DFT results

At the HISS level, an Ir atom occupying a Hf lattice site (IrHf) in monoclinic HfO2 (P21/c) (total magnetic moment 1 μB for q = -4 and 0 μB for q = -5, metastable configuration at q = -4) (remark: it has rearranged away from the named sites; one charge is never the lowest (negative U); an unsure charge correction; such values missed their lab check) shows a vertical emission energy if radiative (electron capture at charge -4) of 0.16 eV and a vertical photoionization energy (electron release from charge -5) of 2.46 eV.